r2SCAN+rVV10 predicts that titanium zirconium vanadium telluride (TiZrVTe6) in Cm, #8 (+0.8% biaxial strain parallel to (001)) has a volume of 28.5 Å³/atom.

PBEsol gives the Mn-Fe-Pt-Ga compound MnFePt4Ga2 in P4/mmm, #123 (remark: without LO-TO splitting) a top optical phonon of 252 cm-1.

PBEsol predicts that vanadium zinc oxide (V2ZnO) in Cmcm, #63 (using the Ti2ZnO cell parameters) has a density of states within about 0.2 eV of the Fermi level of 0.693 states/eV per atom.

PET-OMAD-S (machine-learned potential) gives Hg2S2SeZn in C2, #5 a bulk modulus of 28 GPa.

In experiments on Ta0.4Nb0.6 (alloy, Im-3m), the Debye temperature is 260 K. r2SCAN gives ordered Ta0.4Nb0.6 in I4/mmm, #139 an elastic constant C33 of 266.3 GPa, an elastic constant C44 of 37.88 GPa, a Poisson's ratio (Hill average) of 0.385, a longitudinal speed of sound in a polycrystal of 4.586 km/s, a transverse speed of sound in a polycrystal of 1.983 km/s and an elastic Debye temperature of 254.3 K.

MACE-MPA-0 (machine-learned potential) gives CHf4N4Nb in R3m, #160 an energy of formation of -1.53 eV/atom.

r2SCAN gives η-AuSn4 in Ccce, #68 (+6.75% [100]/[010] shear strain) (remark: doubtful) an energy relative to the unstrained cell of 3.829 meV/atom.

LDA predicts that NiCu in P3m1 (at 2 GPa) has a density of states within about 0.2 eV of the Fermi level of 1.125 states/eV per atom, a mean Fermi velocity of 2.506 10⁵ m/s, a spin polarisation near the Fermi level of -55.48 % and a largest spin moment on one atom of 0.390 μB.